Simulation summary

[r²SCAN] YSc5Zn4 (No. 123): unscreened Drude plasma frequency ħω_p = 3.06 eV, smallest principal Drude plasma energy ħω_p = 2.28 eV, lowest volume plasmon energy Ep = 12.93 eV, plasmonic FOM (−Re ε/Im ε) at 633 nm = 0.04, solar energy absorption of an opaque layer = 46 %, luminous transmittance T_lum for a 10 nm thin film = 32 %
[r²SCAN] CaY2S3 (No. 164): ⟨q_Bader⟩(Ca) = 1.47 e, ⟨q_Bader⟩(Y) = 1.74 e, ⟨q_Bader⟩(S) = -1.65 e
[r²SCAN] LaRuGe2Si (No. 107): electric field gradient Vzz at Si = -3.97 ×10²¹ V/m², Si quadrupolar asymmetry parameter ηQ = 0.00
[r²SCAN + spin-orbit coupling] Co2Al (No. 65): total spin magnetisation (μ₀M_spin) = 0.95 T